Simulation summary

With r²SCAN+SOC, we obtain for Sc3HfZn4 (space group P4/mmm) a cell volume per atom of 18.2 A^3/atom.

Calculations on rhombohedral SnSi7C3Ge5 (space group R3m) with DFT (PBEsol) yield a bulk modulus K of 95 GPa.